Calculations on a Ge vacancy near the SiO2/Si0.75Ge0.25(001) interface (Si0.75Ge0.25 strained to Si) (distance into Si0.75Ge0.25 from interface 2: 4.7 Å, first coordination shell of 1 Ge and 3 Si) with HSE06 (remark: one site in one model; a nearby site is lower; a lower state of another sort isn't counted; the defect moves or rebonds away from this site; not converged with the cell's size; this method missed its lab check; includes rebonding) yield an optical (vertical) defect level for charge 0 → -1, referenced to the valence band edge of Si0.75Ge0.25 of 0.58 eV, a structural relaxation energy after vertical charging, q = 0 to q = -1 of 0.32 eV, an optical (vertical) defect level for charge -1 → 0, referenced to the valence band edge of Si0.75Ge0.25 of 0.17 eV, a structural relaxation energy after vertical charging, q = -1 to q = 0 of 0.09 eV and an offset ΔQ of the potential energy minima in the configuration coordinate diagram, 0/-1 of 11.6 amu^½ Å.